Calculated properties

r²SCAN run on SrBi2SiO6 (P21/c) finished: atomic volume = 15.2 Å3/atom
r²SCAN run on CoNi5Al2 (Amm2, no. 38) (remark: the magnetic order is undecided) finished: max. atomic moment = 1.58 μ_B, magnetization = 0.00 T, magnitude of the spin polarisation P at the Fermi energy = 0.00 %, E(lowest non-FM order) − E(FM) = -4 meV per magnetic atom
r²SCAN+rVV10 run on HfRu2Te6 (Pnnm, no. 58) finished: formation energy = -0.45 eV/atom
r²SCAN+rVV10 run on ordered Ba0.2Ca0.8Te (I4/mmm, no. 139) finished: B_0 = 39 GPa
r²SCAN run on MnFeSn (Pnma) finished: magnetic moment per atom = 2.11 μB per atom
r²SCAN run on EuTa2S6 (P-3) finished: formation energy = -1.38 eV/atom
r²SCAN+rVV10 run on MgMo3Co4Ge4 (P-43m) finished: atomic volume = 14.6 Å3/atom
r²SCAN+rVV10 run on Zn3Fe2Al4Te12 (I-42m) finished: B_0 = 37 GPa
r²SCAN run on Ni2Pd7Te (C2/m) finished: D_calc = 10.99 g cm⁻³, energy above the convex hull of competing phases = 79 meV per atom, E_coh per atom = 4.08 eV/atom, electronic DOS g(E_F) = 0.64 per eV per atom
r²SCAN+rVV10 run on NdTh2Sb3Te (Cc, no. 9), (22-1) facet finished: surface energy σ = 1.01 J/m2
r²SCAN+U run on Cr2Si5O12 (P-1, no. 2) finished: magnetic moment per atom = 0.00 μB per atom
r²SCAN run on LaZnPO (P4/nmm) finished: magnetic moment per atom = 0.00 μB per atom
HSE run on AgCuAl2S4 (Pc) finished: calculated energy gap = 3.19 eV
r²SCAN run on Co2Sn13 (P-1, no. 2) finished: magnetic moment per atom = 0.00 μB per atom
r²SCAN run on ScIrO4 (I41md) finished: elastic shear modulus = 80 GPa, modulus of elasticity = 214 GPa
r²SCAN run on La3Rh2Pt (R-3) finished: atomic volume = 25.4 Å3/atom
r²SCAN+rVV10 run on Na2HgSn (Cmcm, no. 63) finished: atomic volume = 27.7 Å3/atom
r²SCAN run on In7Ge3 (P-3, no. 147) finished: atomic volume = 25.6 Å3/atom
r²SCAN run on Cr5B4 (P-4m2) finished: D_calc = 6.43 g cm⁻³, energy above the convex hull of competing phases = 7 meV per atom, E_coh per atom = 5.06 eV/atom, electronic DOS g(E_F) = 0.46 per eV per atom
r²SCAN+rVV10 run on Fe2Ga2Te5 (Pmmn, no. 59) finished: atomic volume = 28.7 Å3/atom
r²SCAN+U run on Cu5FeSc6O13 (P-6m2, no. 187) (remark: the magnetic order is undecided) finished: max. atomic moment = 3.82 μ_B, magnetization = 0.06 T, E(lowest non-FM order) − E(FM) = -258 meV per magnetic atom
LDA+U run on Li12MnO7 (Pnma, no. 62) finished: GBT spin-spiral twist rate = 427 ° per nm
r²SCAN+rVV10 run on Ni4RuTa3Te4 (P2/m, no. 10) finished: magnetic moment per atom = 0.00 μB per atom
r²SCAN run on MgOs2O6 (Pbcn, no. 60) finished: max. atomic moment = 1.00 μ_B, magnetization = 0.00 T
r²SCAN run on FeCoAu2 (P4mm, no. 99) finished: D_calc = 14.57 g cm⁻³, energy above the convex hull of competing phases = 21 meV per atom, E_coh per atom = 4.15 eV/atom, electronic DOS g(E_F) = 0.31 per eV per atom
r²SCAN run on SrZrNSF (P4/nmm, no. 129) finished: magnetic moment per atom = 0.00 μB per atom
r²SCAN+rVV10 run on SnMoO5 (Cc, no. 9) finished: atomic volume = 11.8 Å3/atom
r²SCAN run on CuAl3O6 (R-3) finished: magnetic moment per atom = 0.00 μB per atom
r²SCAN run on IrB (I41md) finished: magnetic moment per atom = 0.00 μB per atom
r²SCAN run on TiMoBe4 (P63/mmc, no. 194) (remark: the magnetic order is undecided) finished: magnetic moment per atom = 0.00 μB per atom
r²SCAN+rVV10 run on BiPtAlSe4 (Cm) finished: magnetic moment per atom = 0.00 μB per atom
r²SCAN+rVV10 run on V2AlAs3 (P63/mmc, no. 194) finished: atomic volume = 16.9 Å3/atom